1. non-crystalline Al2O3 carrying 7.2 OH per nm² of surface, S atom (in a molecule with no bond to the surface; bonded to 3 F) of intact adsorbed SF4, adsorbed at a surface density of 0.90 × 10¹⁴ per cm²: r2SCAN+rVV10 (remark: one small patch, and a learned potential made the glass; the surface is metastable, as it has a lower form; partly dissociated, with a bond stretched by over 18%; at best metastable, as a reacted form is lower) minimum S–F bond length 1.55 angstrom, length of the longest sulfur–fluorine bond 1.57 angstrom, z coordinate relative to the highest non-hydrogen atom of the slab without adsorbate 0.4 angstrom
2. silicon (100) surface in the 2×1 reconstruction with one hydrogen atom bonded to each dimer atom, S atom (in F4S, which has no bond to the surface; bonded to 4 F) of reacted SF6 (split into F4S (with no bond to the surface) and 2 × F (on Si)), adsorbed at a surface density of 0.85 × 10¹⁴ per cm²: r2SCAN+rVV10 (remark: other products may be lower) minimum S–F bond length 1.56 angstrom, length of the longest sulfur–fluorine bond 1.68 angstrom, z coordinate relative to the highest non-hydrogen atom of the slab without adsorbate 3.0 angstrom
3. Mo(110)-(2×1) with 0.5 ML of O in threefold hollow sites, S atom (in F3S; bonded to 3 F, and to O of the surface) of reacted SF6 (split into F3S (on O) and 3 × F (on Mo)), adsorbed at a surface density of 0.89 × 10¹⁴ per cm²: r2SCAN+rVV10 (remark: other products may be lower) minimum S–F bond length 1.55 angstrom, length of the longest sulfur–fluorine bond 1.63 angstrom, S(adsorbate)-O(surface) bond distance 1.90 angstrom, z coordinate relative to the highest non-hydrogen atom of the slab without adsorbate 2.0 angstrom